DFT results

Interstitial H in cubic AlIrNbLi (F$\bar{4}$3m) was studied in r²SCAN+rVV10, against HSE06's band edges, where its ΔE$_{form}$(H_i, q = +1) at the VBM equals 1.05 eV.
orthorhombic InHfSc$_3$SrCON (Cmcm) was studied in r2SCAN, where its cohesive energy equals 5.75 eV per atom and its electronic DOS g(E$_F$) equals 0.401 per eV per atom.
orthorhombic AlIr$_2$RhMgGe (Pnma) was studied in r2SCAN, where its bulk modulus K equals 208 GPa.
monoclinic Ta$_{16}$Zn$_7$AgO$_{48}$(111) surface (Cm) was studied in r2SCAN, where its surface energy γ equals 1.30 J m⁻².
monoclinic Ti$_4$Na$_2$O$_9$ (P2$_1$/m) was studied in r2SCAN, where its shear modulus equals 31 GPa and its Young's modulus of elasticity equals 82 GPa.
Within r²SCAN+rVV10, monoclinic Bi$_2$K$_6$O(201) surface (C2/m) is found to have a surface energy γ of 0.38 J m⁻².
orthorhombic AlPtNb(100) surface (Cmcm) was studied in r2SCAN, where its work function equals 4.41 eV.
Within HSE06, Ba7Ir2O13 (P1) is found to have a theoretical energy band gap of 1.94 eV.
Within r2SCAN, orthorhombic ZnNi$_2$La$_2$(011) surface (Immm) (no spin) is found to have a surface energy γ of 0.82 J m⁻².
monoclinic Lu$_7$TlGe$_4$O$_{20}$ (Pc) was studied in r2SCAN, where its shear modulus equals 48 GPa and its Young's modulus of elasticity equals 125 GPa.
orthorhombic MgNdCsTe$_3$ (Cmcm) was studied in vdW-DF-cx, where its ΔE$_f$ equals -1.25 eV per atom.
Within r2SCAN, K2HgTe (P4/mmm) is found to have an average volume per atom of 35.7 Å³ per atom.
trigonal Ag$_2$CuPt$_3$ (P$\bar{3}$m1) was studied in r²SCAN+rVV10, where its shear modulus equals 67 GPa and its Young's modulus of elasticity equals 182 GPa.
orthorhombic PdSi(011) surface was studied in r2SCAN (remark: on (011), next to Si), where its r2SCAN energy of H$_2$S fragments coadsorbed on neighboring sites equals -1.94 eV.
trigonal Al$_2$MgGe$_2$(01$\bar{1}$1) surface (P$\bar{3}$m1) was studied in r2SCAN, where its surface energy γ equals 0.64 J m⁻².
Ti3Ni2Pt6Cu (P4/mmm) was studied in r2SCAN, where its ΔE$_f$ equals -0.77 eV per atom.
Ba7SiO4(BO3)3Br (P63mc) was studied in HSE06, where its theoretical energy band gap equals 5.71 eV.
Within r2SCAN, cubic TaScC$_2$ (Fd$\bar{3}$m) is found to have a total magnetic moment per atom of 0.00 μB/atom.
Within r2SCAN, orthorhombic ordered Ba$_{0.25}$Sr$_{0.75}$Cu$_3$O$_4$(001) surface (Immm) is found to have a surface energy γ of 0.65 J m⁻².
Within r2SCAN, monoclinic ThY$_6$CaC$_{10}$ (Pm) is found to have a ρ of 5.18 g/cc, an energy relative to competing phases of 40 meV per atom, a cohesive energy of 6.45 eV per atom and an electronic DOS g(E$_F$) of 0.32 per eV per atom.
CsCuBeTe2 (Pbcm) was studied in r²SCAN+rVV10, where its average volume per atom equals 27.4 Å³ per atom.
hexagonal BeSrGe (P6$_3$/mmc) was studied in r2SCAN, where its total magnetic moment per atom equals 0.00 μB/atom.
hexagonal Sc$_3$B$_5$Sb (P$\bar{6}$m2) was studied in r2SCAN, where its average volume per atom equals 12.9 Å³ per atom.
Within r2SCAN, orthorhombic Os$_3$Nd$_2$SrSi$_9$(301) surface (Fmm2) is found to have a surface energy γ of 1.45 J m⁻².
Within r2SCAN, orthorhombic BeSiN$_2$ (Pmc2$_1$) is found to have a theoretical energy band gap of 5.69 eV.
The (331) surface of Rh2Pd6ZnIn7 (Fd-3m) was studied in r²SCAN+rVV10, where its surface energy γ equals 1.36 J m⁻².
monoclinic MgBi$_4$S$_7$ (C2/m) was studied in r²SCAN+rVV10, where its shear modulus equals 26 GPa and its Young's modulus of elasticity equals 66 GPa.
Within r2SCAN, γ2-Al$_8$Mn$_5$ (R3m) is found to have a largest atomic magnetic moment of 3.29 μ_B, a μ_0M_s of 0.23 T and a magnitude of the spin polarization at the Fermi level of 18 %.
La16Ni7VO24F16 (P-1) was studied in r²SCAN+U, where its ΔE$_f$ equals -3.39 eV per atom.
ZnB6N6 (P-62m) was studied in r²SCANh, where its total magnetic moment per atom equals 0.00 μB/atom.
Within r²SCAN+rVV10, rhombohedral MgGe$_3$Se$_6$ (R3) is found to have a shear modulus of 20 GPa and a Young's modulus of elasticity of 49 GPa.
Within r²SCAN+rVV10, RbScW2O8 (P2/c) is found to have an average volume per atom of 13.6 Å³ per atom.